r2SCAN meta-GGA predicts that Zr4AgIn3 (I4/mmm) has a total magnetic moment per atom of 0.00 Bohr magnetons per atom.
r2SCAN meta-GGA gives IrCu2 (P-3m1) a total magnetic moment per atom of 0.00 Bohr magnetons per atom.
r2SCAN+D4 predicts that PS (Pbcn) has a total magnetic moment per atom of 0.00 Bohr magnetons per atom.
r2SCAN+U predicts that Ni17O4(AsO6)2(AsO4)4 (P2/m) has a total magnetic moment per atom of 0.00 Bohr magnetons per atom.
r2SCAN+rVV10 predicts that RbCu3Te2 (C2/m) has a total magnetic moment per atom of 0.00 Bohr magnetons per atom.
r2SCAN meta-GGA gives ScNb2O6 (P4_2/mnm) a total magnetic moment per atom of 0.00 Bohr magnetons per atom.
r2SCAN meta-GGA gives CdZn2S3 (Cmc2_1) a total magnetic moment per atom of 0.00 Bohr magnetons per atom.
r2SCAN meta-GGA predicts that FeCo5Ga4 (P4/mmm) has a total magnetic moment per atom of 0.50 Bohr magnetons per atom.